{"formula": "cubic Ni4N", "case": "+2.4% biaxial (001) strain at constant perpendicular cell length", "xc": "hybrid DFT (HSE06)", "mean biaxial stress (tension positive) [GPa]": 8.224}